According to r2SCAN, titanium platinum telluride (Ti6PtTe2) [P-62m] has a theoretical band gap of 0.00 eV. At the HSE06 level, copper palladium telluride (Cu2PdTe6) [P-31m] shows a theoretical band gap of 0.00 eV. At the HSE06 level, scandium rhodium chloride (Sc7RhCl12) [R-3] shows a theoretical band gap of 0.55 eV. At the HSE06 level, cesium calcium bromide (Cs3Ca2Br7) [I4/mmm] shows a theoretical band gap of 5.63 eV. According to HSE06, BiSbPo3 [R3m] has a theoretical band gap of 0.05 eV. According to r2SCAN, barium zirconium fluoride (BaZr2F11) [Ibam] has a theoretical band gap of 0.00 eV. At the r²SCAN+U level, Ni5P4O16 [P-1] shows a theoretical band gap of 0.38 eV. At the r2SCAN level, lanthanum magnesium germanide (La3Mg2Ge4) [C2/m] shows a theoretical band gap of 0.00 eV. According to HSE06, rubidium plutonium bromide (RbPu3Br8) [Pm-3m] has a theoretical band gap of 0.00 eV. At the HSE06 level, Re3TlS4Cl2 [P-1] shows a theoretical band gap of 2.47 eV. At the HSE06 level, ordered Mg0.5Zn0.5Co2S4 [F-43m] shows a theoretical band gap of 1.84 eV. According to HSE06, bismuth molybdenum fluoride (BiMoF6) [R-3] has a theoretical band gap of 3.53 eV. According to HSE06, Ce2PaO6 [Immm] has a theoretical band gap of 0.00 eV. At the HSE06 level, cobalt platinum nitride (CoPtN) [R-3m] shows a theoretical band gap of 0.00 eV. At the HSE06 level, potassium vanadium bromide (K6VBr8) [Fm-3m] shows a theoretical band gap of 3.93 eV. At the HSE06 level, Hg2PCl2 [C2/m] shows a theoretical band gap of 2.56 eV.